First-principles data

[HISS] substitutional chlorine impurity (Cl_O) in an amorphous oxide of Ga and Zn in the atomic ratio 1:5 (remark: a learned potential made the glass; not checked against measurements): standard deviation over sites of the reaction energy of filling the O vacancy (from ½Cl2, charge +2 when empty and +1 when filled, Fermi level at the conduction band minimum) = 0.74 eV
[RPBE//rev-vdW-DF2] AlH3(N(CH3)3) adsorbed on Al-terminated Al3Ti(110) precovered with 3.6 N(CH3)2 per nm², A = 1.4 nm² (remark: the same calculation in rev-vdW-DF2 missed its lab check on clean surfaces; an adsorbed state may be short-lived; it may split as it lands; it binds differently on the clean surface): change in adsorption energy from the clean surface (positive if weaker) = 0.80 eV
[LAK on r2SCAN geometries] amorphous In-Ga-Zn oxide (In:Ga:Zn = 1:4:1), O atom (bonded to 3 Ga at 1.86 to 2.07 Å), defect-free, quenched sample 4 (remark: such values missed their lab check; a learned potential made the glass): quadrupole coupling C_Q of ¹⁷O = 5.43 MHz
[LAK on r2SCAN geometries] amorphous In-Ga-Zn-O (In:Ga:Zn = 3:1:2), Zn atom (bonded to 4 O and 1 H; to 4 O without the defect; 1.79 Å from the defect) at interstitial H (charge -1; as H on metal; nearest metals Zn at 1.6 Å, Zn at 1.8 Å, Zn at 3.0 Å, Zn at 3.6 Å and Ga at 3.7 Å) (remark: such values missed their lab check; a learned potential made the glass; usually not the lowest form at this charge; includes a lasting rearrangement of the glass): quadrupole coupling C_Q of ⁶⁷Zn = -23.9 MHz
[transition-state theory with Eckart tunneling on ωB97M-V//ωB97X-D3(BJ)] addition reaction MoO2Br2 + HBr → MoO(OH)Br3 in the gas phase (remark: not checked against measurements; part of the path wasn't followed, so the barrier may be higher; may be far slower at low pressure): log10 of the reaction probability per collision (100 °C, high-pressure limit) = -12.7, log10 of the reaction probability per collision (200 °C, high-pressure limit) = -11.0, log10 of the reaction probability per collision (300 °C, high-pressure limit) = -9.8, log10 of the reaction probability per collision (400 °C, high-pressure limit) = -9.0
[r2SCAN with half a core hole] amorphous In-Ga-Zn-O (In:Ga:Zn = 2:1:1), O atom (neighbours Ga at 1.86 Å (which has 4 O), In at 2.25 Å (4 O), Zn at 2.25 Å (4 O), In at 2.29 Å (6 O); 2.45 Å from the defect) at an O vacancy (charge 0; the missing O was bonded to 1 In, 1 Ga and 1 Zn; nearest metals Ga at 1.5 Å, In at 1.7 Å, Zn at 2.0 Å, Ga at 3.1 Å and Zn at 3.5 Å) (remark: such values missed their lab check; a learned potential made the glass): shift of the onset of the O K-edge absorption (relative to the same atom without the defect) = -0.11 eV, shift of the centroid of the O K-edge absorption (relative to the same atom without the defect) = -0.22 eV
[optB86b-vdW on r2SCAN geometries] VN in P-6m2, Be diffusing by the vacancy mechanism, substituting for V, as a complex with a vacant V site (remark: the same calculation in r2SCAN missed its lab check; a structure wasn't relaxed in its final electronic state): activation energy of diffusion at a fixed vacancy concentration = 1.50 eV
[ωB97X-D3(BJ)] reaction of Rh(NH2)F5 with NH3 to form Rh(NH2)2F4 and HF in the gas phase (remark: spin-contaminated): activation entropy at 298 K and 1 bar (from separated reactants, quartet path) = -122.6 J/(mol K), zero-point contribution to the activation enthalpy (from separated reactants, quartet path) = -3.5 kJ/mol
[HSE06] α-quartz SiO2 in P3221, Mg-Ge pair (MgSi–GeSi), most favourable atomic arrangement for each defect charge (remark: not checked against measurements): relaxation volume (charge -1, Fermi level at the valence band top) = 15.8 Å³, relaxation volume (charge -1, Fermi level at the conduction band bottom) = -1.0 Å³
[HSE06] C on O's site with added H near the interface of amorphous SiO2 on amorphous InGaZnO4 (model 2), depth in a-InGaZnO4 = 6.6 Å, relative to interface 1 (remark: one site in one model; the passivant doesn't stay bonded at the defect; this method missed its lab check): isotropic C-13 hyperfine coupling of the atom with the most spin (charge state 0) = 70.7 MHz
[r2SCAN on r2SCAN+rVV10 geometries] clean Mo(110) surface, Cl atom (bonded to W) of intact adsorbed WCl5, adsorbate coverage of 0.89 per nm² (remark: at best metastable, as a reacted form is lower): Bader charge of Cl (ground state) = -0.58 e
[r2SCAN+rVV10] Bi adatom on free-standing 1H-WS2 monolayer with a WS_3 vacancy cut from the upper face, one W removed with three of its S neighbours, landing site when arriving from above: shortest Bi-S distance = 2.74 Å